Compound & Space group & Theory & Result \\
\hline
Ag5VS4Br2 & Amm2 & r2SCAN & avg. Bader charge (Ag) 0.50 e; avg. Bader charge (V) 1.61 e; avg. Bader charge (S) -0.78 e; avg. Bader charge (Br) -0.51 e \\
Hf2Fe3Si & P63/mmc & r2SCAN & avg. Bader charge (Hf) 1.38 e; avg. Bader charge (Fe) -0.60 e; avg. Bader charge (Si) -0.94 e \\
RhSc8 & I4/mmm, tetragonal & r2SCAN & avg. Bader charge (Rh) -3.23 e \\
LiEu2(CN2)Br3 & Fd-3m & r2SCAN & avg. Bader charge (Li) 0.91 e; avg. Bader charge (Eu) 1.58 e; avg. Bader charge (C) 1.73 e; avg. Bader charge (N) -1.64 e; avg. Bader charge (Br) -0.84 e \\
AuPt2Ca5 & I4/mcm, tetragonal & r2SCAN & avg. Bader charge (Ca) 1.29 e; avg. Bader charge (Pt) -2.01 e; avg. Bader charge (Au) -2.40 e \\
Zn5Zr6Hf & Immm, orthorhombic & r2SCAN & avg. Bader charge (Hf) 0.09 e; avg. Bader charge (Zr) 0.90 e; avg. Bader charge (Zn) -1.10 e \\
Sc6AsN2S3 & C2/m, monoclinic & r2SCAN & avg. Bader charge (Sc) 1.69 e; avg. Bader charge (As) -1.70 e; avg. Bader charge (N) -2.03 e; avg. Bader charge (S) -1.47 e \\
Rh5Y2B4 & Fmmm, orthorhombic & r2SCAN & avg. Bader charge (Y) 1.78 e; avg. Bader charge (Rh) -0.60 e; avg. Bader charge (B) -0.14 e \\